Calculated properties

PBE gives zinc-blende ZnS (F-43m) (-1.2% biaxial strain in the (001) plane) a ΔE vs. the undeformed cell of 1.938 meV atom⁻¹ and a mean in-plane normal stress in the tension-positive convention of -1.107 GPa.